Computed values

crystal	symmetry	case	method	remark	r_min(B–O), charge state q = -1 [Å]	Δr(B) from the lattice site, q = -1 [Å]	r_min(B–O), charge state q = -4 [Å]	Δr(B) from the lattice site, q = -4 [Å]
hexagonal La2O3	P-3m1	B on La's site	DFT-r2SCAN	this charge state isn't settled	1.39	1.31	1.33	1.67